DFT results

C16H8Br2As2O2 (P21/c)
functional: HSE06+D3
remark: doubtful: the cells may differ in a second way, such as a distortion that only some of them made, so their differences needn't come from the stated change; without LO-TO splitting
top optical phonon: 3735 cm⁻¹

Sc3Au2Zn2Ge2 (Cm, no. 8)
functional: r2SCAN+SOC
energy of formation: -0.70 eV per atom

Pt5Ni (P4/mmm, no. 123), antiferromagnetic order between adjacent (100) planes
functional: LDA
remark: doubtful: it includes the strain energy of another functional's geometry
energy relative to the ferromagnetic start: -33.69 meV per Ni atom

Ni5CuSi4 (P4/mmm, no. 123)
functional: MACE-MPA-0 (machine-learned potential)
lowest optical phonon at the zone centre (negative if imaginary): 65.43 cm⁻¹

ZrNiAl-type GdPdAl
functional: HSE06
elastic constant C44: 47.36 GPa
largest spin moment on one atom: 7.161 μB

Os3Ge (P6_3/mmc, no. 194)
functional: HSE06
theoretical band gap: 0.00 eV

CsNa2Bi (Pmmn, no. 59), at the lattice parameters of RbNa2Bi
functional: HSE12s
theoretical band gap: 0.56 eV

ordered Si0.25Ge0.75 (Imm2, no. 44)
functional: r2SCAN+rVV10
volume: 21.8 Å³ per atom

α-sodium monouranate, shear strain of +1.5% between the [100] and [010] directions
functional: PET-OMat-S (machine-learned potential)
energy relative to the unstrained cell: 0.254 meV/atom
shear stress: 0.387 GPa

SrCaRuH6 (F-43m, no. 216)
functional: HSE06
mean electron mass: 0.70 electron masses

W3S2Se2Te2 (P3m1), -2% biaxial strain in the (0001) plane
functional: rev-vdW-DF2
volume: 21.1 Å³ per atom

CaGeP2O8 (C2/c, no. 15)
functional: PBEsol
lattice constant a: 15.72 Å
lattice constant b: 5.091 Å
lattice constant c: 7.787 Å
density: 3.622 g/cm³
mean distance to the nearest neighbour: 1.637 Å
β of the conventional cell: 117.0 °

Ca3GeO5 (P-43m, no. 215)
functional: MACE-MPA-0 (machine-learned potential)
longitudinal speed of sound in a polycrystal: 6.120 km/s
transverse speed of sound in a polycrystal: 2.625 km/s
elastic Debye temperature: 359.5 K

FeNi5 (Cmmm, no. 65)
functional: PBEsol
net moment: 0.97 μB per atom

InAl3As2Bi2 (P3m1), on the lattice of InAl3As2Sb2
functional: rMS-RPBEl
density of states within about 0.2 eV of the Fermi level: 0.114 states/eV per atom

C4H8N10O8 (P-1, no. 2), at p = 1.5 GPa
functional: HSE06+D3(BJ)
theoretical smallest direct gap: 3.791 eV
hole mass (harmonic mean over directions): 4.430 m_e